Simulation summary

- CuTlGa2 (P4/nmm), no spin: r²SCAN density 8.56 g/cm³, cohesive energy 2.88 eV/atom, states at Fermi level 0.319 per eV per atom
- ordered LiSb₀.₅As₀.₅ (P2₁2₁2₁, orthorhombic): r²SCAN density 4.11 g/cm³, energy above competing phases 50 meV/atom, cohesive energy 2.66 eV/atom
- filled skutterudite Ru₄LaSb₁₂: r²SCAN density 8.18 g/cm³, energy above competing phases -28 meV/atom, cohesive energy 3.92 eV/atom, states at Fermi level 0.49 per eV per atom
- AuNiSb₂ (P-3m1, trigonal): r²SCAN density 10.18 g/cm³, energy above competing phases 12 meV/atom, cohesive energy 3.43 eV/atom, states at Fermi level 0.40 per eV per atom